Simulation summary

Ir2La3PtSn3 [P31m, no. 157], bismuth substituting for tin, 1 in every 9 substituted
functional: r2SCAN meta-GGA
substitution energy: 0.36 eV

kappa-phase Mo4O3Zr9, tantalum substituting for zirconium (14-fold site), 1 in every 18 substituted
functional: r2SCAN+D3(BJ)-ATM
substitution energy: 0.75 eV

Y3Sc2Al2N7 [C2/m], S substituting for N (next to 3 Al and 3 Y), 1 in 21
functional: r2SCAN meta-GGA
remark: doubtful: it includes the strain energy of another functional's geometry
substitution energy: 0.39 eV

NZn3Zr3 [Fd-3m, no. 227], gold substituting for zinc (12-fold site), 1 in every 12 substituted
functional: HSE06 hybrid DFT
substitution energy: -0.53 eV

LaIrPdAs2 [P4/nmm], Sr substituting for La, 1 in 8
functional: r2SCAN+SOC
remark: doubtful: it includes the strain energy of another functional's geometry
substitution energy: 1.13 eV

As2BaCaCd [Cmc2_1, no. 36], potassium substituting for barium, 1 in every 6 substituted
functional: vdW-DF3-opt1
remark: doubtful: it includes the strain energy of another functional's geometry
substitution energy: 1.84 eV

ordered HgS0.25Se0.75 [Pmn2_1, no. 31], phosphorus substituting for selenium (site 2 of 2), 1 in every 12 substituted
functional: r2SCAN+rVV10
remark: doubtful: it includes the strain energy of another functional's geometry
substitution energy: 1.36 eV

La2MgSi3Zn4 [C222, no. 21], lithium substituting for zinc (site 1 of 3), 1 in every 12 substituted
functional: DFT (PBEsol)
substitution energy: -0.49 eV

Sb2SnTe4 [R-3m, no. 166], niobium substituting for antimony, 1 in every 8 substituted
functional: DFT-LDA
remark: doubtful: it includes the strain energy of another functional's geometry
substitution energy: 0.42 eV

AlCa2Ni4Si3 [C222, no. 21], antimony substituting for silicon (4-fold site), 1 in every 9 substituted
functional: OFR2
remark: doubtful: it includes the strain energy of another functional's geometry
substitution energy: 0.25 eV

ordered AlAs0.6Sb0.4 [R3m, no. 160], phosphorus substituting for arsenic (site 1 of 3), 1 in every 21 substituted
functional: r2SCAN+SOC
remark: doubtful: it includes the strain energy of another functional's geometry
substitution energy: -0.07 eV

PtPd3 [P-6m2], Ir substituting for Pt, 1 in 9
functional: r2SCAN meta-GGA
substitution energy: 0.43 eV

ordered Ta0.25Nb0.75W0.75Mo0.25 [R3m, no. 160], vanadium substituting for tantalum, 1 in every 4 substituted
functional: MACE-MPA-0 (machine-learned potential)
substitution energy: 0.14 eV

α-AgGaO2 [R-3m, no. 166], lead substituting for gallium, 1 in every 13 substituted
functional: r2SCAN meta-GGA
substitution energy: 4.25 eV

Al2Ru [I4/mmm, no. 139], nickel substituting for aluminum, 1 in every 18 substituted
functional: r2SCAN+rVV10
remark: doubtful: it includes the strain energy of another functional's geometry
substitution energy: 1.34 eV

Ag2O3 [Fdd2, no. 43], scandium substituting for silver, 1 in every 12 substituted
functional: DFT (PBEsol)
substitution energy: -8.28 eV

AlZn3 [P4/mmm, no. 123], nickel substituting for zinc (next to 4 Al and 8 Zn), 1 in every 24 substituted
functional: HSE06 hybrid DFT
remark: doubtful
substitution energy: -0.90 eV

Ag4Al6Ca [P-6m2, no. 187], cadmium substituting for silver (9-fold site), 1 in every 12 substituted
functional: vdW-DF2
substitution energy: 0.84 eV

Cu2HgS3SeSn [Cm, no. 8], iodine substituting for selenium, 1 in every 4 substituted
functional: r2SCAN meta-GGA
substitution energy: 0.96 eV

Pd4ScSn2Y [R-3m, no. 166], indium substituting for tin, 1 in every 8 substituted
functional: r2SCAN meta-GGA
substitution energy: 0.03 eV

1T-PtS2, gallium substituting for platinum, 1 in every 9 substituted
functional: DFT-LDA
remark: doubtful: it includes the strain energy of another functional's geometry
substitution energy: -0.25 eV

V4SnC2Se [P-6m2], Si substituting for C, 1 in 8
functional: r2SCAN-L
remark: doubtful: it includes the strain energy of another functional's geometry
substitution energy: 2.05 eV

BiO6ScZn2 [R3, no. 146], gold substituting for zinc (site 2 of 2), 1 in every 8 substituted
functional: DFT (PBEsol)
substitution energy: 4.69 eV

As7GaIn6 [Cm, no. 8], tellurium substituting for arsenic (site 3 of 7), 1 in every 21 substituted
functional: DFT (PBEsol)
remark: doubtful
substitution energy: 0.14 eV